DFT results

An In atom (bonded to 4 O at 2.05 to 2.15 Å) in amorphous indium gallium oxide with an atomic In:Ga ratio of 1:2 (defect-free, quenched sample 8) was studied in HSE06 on r2SCAN geometries (remark: such values missed their lab check, which had only other elements; a learned potential made the glass), where its indium-115 quadrupolar coupling C_Q equals 290 MHz. An In atom (bonded to 5 O; 2.97 Å from the defect) at interstitial H (charge +1; as a hydroxyl; nearest metals Ga at 2.5 Å, Zn at 2.6 Å, In at 3.0 Å, Zn at 3.0 Å and Zn at 3.1 Å) in amorphous In-Ga-Zn oxide (In:Ga:Zn = 1:3:6) was studied in HSE06 on r2SCAN geometries (remark: such values missed their lab check, which had only other elements; a learned potential made the glass), where its indium-115 quadrupolar coupling C_Q equals 486 MHz. An In atom (bonded to 6 O at 2.08 to 2.36 Å) in amorphous indium zinc oxide with an atomic In:Zn ratio of 1:5 (defect-free, quenched sample 5) was studied in HSE06 on r2SCAN geometries (remark: such values missed their lab check, which had only other elements; a learned potential made the glass), where its indium-115 quadrupolar coupling C_Q equals 197 MHz. An In atom (bonded to 6 O; 3.07 Å from the defect) at an O vacancy holding one H (charge -1; as H on metal; the missing O was bonded to 2 In and 1 Ga; nearest metals Ga at 1.7 Å, In at 1.8 Å, In at 2.2 Å, Ga at 3.1 Å and Ga at 3.4 Å) in a-In–Ga–Zn–O with cation ratio In:Ga:Zn = 3:2:1 was studied in DFT-r2SCAN (remark: such values missed their lab check, which had only other elements; a learned potential made the glass; it may ionize in a larger cell; metals trap two of the electrons, and in HSE06 such forms are almost never as stable as charge +1), where its indium-115 quadrupolar coupling C_Q equals -165 MHz and its EFG asymmetry parameter η equals 0.78. Within HSE06 on r2SCAN geometries, an In atom (neighbours O at 2.06, 2.13, 2.20 and 2.21 Å; H at 1.77 Å; nearest metal Zn at 3.24 Å; 1.77 Å from the defect) at an O vacancy holding two H (charge +2; as one H on metal and a hydroxyl; the missing O was bonded to 4 In; nearest metals In at 2.1 Å, In at 2.3 Å, In at 2.3 Å, In at 2.7 Å and Zn at 3.7 Å) in amorphous indium zinc oxide with an atomic In:Zn ratio of 2:1 (remark: such values missed their lab check, which had only other elements; a learned potential made the glass) is found to have an indium-115 quadrupolar coupling C_Q of -251 MHz and an EFG asymmetry parameter η of 0.17. An In atom (bonded to 6 O; 2.57 Å from the defect) at interstitial H (charge +1; as a hydroxyl; nearest metals In at 2.6 Å, In at 2.6 Å, In at 2.6 Å, In at 2.8 Å and In at 3.4 Å) in amorphous In-Zn oxide (In:Zn = 5:1) was studied in DFT-r2SCAN (remark: such values missed their lab check, which had only other elements; a learned potential made the glass), where its indium-115 quadrupolar coupling C_Q equals 105 MHz and its EFG asymmetry parameter η equals 0.21. Within HSE06 on r2SCAN geometries, an In atom (neighbours O at 2.04, 2.12, 2.22 and 2.24 Å; H at 1.81 Å; nearest metal In at 3.24 Å; 1.81 Å from the defect) at interstitial H (charge -1; as H on metal; nearest metals In at 1.8 Å, In at 2.2 Å, In at 2.5 Å, Ga at 3.0 Å and Ga at 3.2 Å) in amorphous In-Ga oxide (In:Ga = 1:1) (remark: such values missed their lab check, which had only other elements; a learned potential made the glass; usually not the lowest form at this charge) is found to have an indium-115 quadrupolar coupling C_Q of -251 MHz and an EFG asymmetry parameter η of 0.40. An In atom (bonded to 5 O at 2.06 to 2.28 Å) in amorphous indium zinc oxide with an atomic In:Zn ratio of 1:3 (defect-free, quenched sample 5) was studied in HSE06 on r2SCAN geometries (remark: such values missed their lab check, which had only other elements; a learned potential made the glass), where its indium-115 quadrupolar coupling C_Q equals -238 MHz.